Task: estimate the r2SCAN+U result for Ra2MnUO6 [Fm-3m].
Answer: mean spins with what they induce (Mn) 5 μB

Task: estimate the r2SCAN+U result for PtMnGeO6 [P-31c].
Answer: mean spins with what they induce (Mn) 3 μB